{"formula": "RbNaSe", "sg": "P4/nmm", "xc": "GAM", "enthalpy of formation [eV/atom]": -0.91}
{"formula": "triclinic Cd2Zn4SeS5", "sg": "P1, #1", "xc": "MS-B86bl", "remark": "doubtful: it includes the strain energy of another functional's geometry", "enthalpy of formation [eV/atom]": -0.64}
{"formula": "tetragonal Sr4Zn", "sg": "I4/m, #87", "xc": "optB88-vdW", "enthalpy of formation [eV/atom]": -0.10}
{"formula": "tetragonal Li2MgZnAs2", "sg": "P-4m2, #115", "case": "1 + 1 superlattice", "xc": "PBEsol", "enthalpy of formation [eV/atom]": -0.60}
{"formula": "orthorhombic Ti2N2O", "sg": "Cmc21, #36", "xc": "MACE-MPA-0 (machine-learned potential)", "enthalpy of formation [eV/atom]": -1.91}
{"formula": "orthorhombic BaMgAl2Si", "sg": "Imm2, #44", "xc": "r2SCAN", "enthalpy of formation [eV/atom]": -0.30}
{"formula": "tetragonal CaRuCuSi2", "sg": "I-4m2, #119", "xc": "SOGGA11", "enthalpy of formation [eV/atom]": -0.51}
{"formula": "SrMgGa2", "sg": "R3m", "xc": "optPBE-vdW", "enthalpy of formation [eV/atom]": -0.26}
{"formula": "orthorhombic TiNbCu4Al2", "sg": "Pmm2, #25", "xc": "LAK", "remark": "doubtful: it includes the strain energy of another functional's geometry", "enthalpy of formation [eV/atom]": -0.11}
{"formula": "monoclinic BaSrLa2I10", "sg": "C2, #5", "xc": "LDA", "remark": "doubtful: it includes the strain energy of another functional's geometry", "enthalpy of formation [eV/atom]": -1.94}
{"formula": "monoclinic MgPb4S4Se", "sg": "C2/m, #12", "xc": "rVV10", "remark": "doubtful: it includes the strain energy of another functional's geometry", "enthalpy of formation [eV/atom]": -0.80}
{"formula": "NbMo7", "sg": "Im-3m", "xc": "HSE06", "remark": "doubtful: it includes the strain energy of another functional's geometry", "enthalpy of formation [eV/atom]": -0.05}
{"formula": "NbZrCu2", "sg": "P4mm", "xc": "HSE06", "enthalpy of formation [eV/atom]": 0.03}
{"formula": "rhombohedral SbInS3", "sg": "R3c, #161", "xc": "HSE06", "enthalpy of formation [eV/atom]": -0.39}
{"formula": "orthorhombic WRh", "sg": "Pmma, #51", "xc": "SCAN+rVV10", "remark": "doubtful: it includes the strain energy of another functional's geometry", "enthalpy of formation [eV/atom]": -0.16}
{"formula": "rhombohedral Mn3Mg2STe4", "sg": "R3m, #160", "xc": "SevenNet-l3i5 (machine-learned potential)", "remark": "not the ground state", "enthalpy of formation [eV/atom]": -0.48}
{"formula": "Hg3Ga3TeSe2I3", "sg": "P31m", "xc": "rVV10", "enthalpy of formation [eV/atom]": -0.43}
{"formula": "hexagonal Nb2CuAg3", "sg": "P-6m2, #187", "xc": "r2SCAN", "enthalpy of formation [eV/atom]": 0.22}
{"formula": "monoclinic In4N3P", "sg": "Pm, #6", "xc": "PET-MAD-S 1.6+D3(BJ) (machine-learned potential)", "enthalpy of formation [eV/atom]": -0.10}
{"formula": "GaAl3N3Sb", "sg": "Cm", "xc": "PBEsol", "enthalpy of formation [eV/atom]": -0.49}
{"formula": "rhombohedral Ca2Pd3Ag", "sg": "R-3m, #166", "xc": "r2SCAN", "enthalpy of formation [eV/atom]": -0.62}
{"formula": "hexagonal VMo3N4", "sg": "P-6m2, #187", "xc": "rev-vdW-DF2", "enthalpy of formation [eV/atom]": -0.84}
{"formula": "rhombohedral tetraindium triselenide", "sg": "R-3m, #166", "xc": "r2SCAN+SOC", "enthalpy of formation [eV/atom]": -0.49}
{"formula": "orthorhombic nickel disilicide", "sg": "Pnnm, #58", "xc": "r2SCAN", "enthalpy of formation [eV/atom]": -0.16, "measured": "NiSi2 (CaF2 type, Fm-3m): formation enthalpy = -20.7 kcal/mol"}